[GFN1-xTB (tight binding)] zinc-blende SiC: ΔE_mix vs. Fd-3m C and Fd-3m Si = 27.48 meV per atom
[PBE] Si7C (space group P-43m) (remark: doubtful: it includes the strain energy of another functional's geometry): ΔE_mix vs. Fd-3m C and Fd-3m Si = 187.3 meV per atom